DFT results

TiSiGe in #6 by DFT (PBEsol) (remark: doubtful: the average over energy may be far from the value at the Fermi level itself, and can even change the other way) → DOS near E_F (about ±0.4 eV) 0.318 states/eV per atom
SnGe3C2 in P3m1, (11-20) surface, 3.6 Å film by hybrid DFT (HSE06) → valence band maximum below the vacuum level 4.98 eV
Au₃Ag₈, film, in (100) orientation,, thickness ≈ 9 Å, indexed as {510} in the underlying cubic cell, Zn substituted for the outermost Ag by DFT (PBEsol) → workfunction 4.37 eV
TaMo in #47 by DFT (PBEsol) → mean atomic volume 16.3 Å³/atom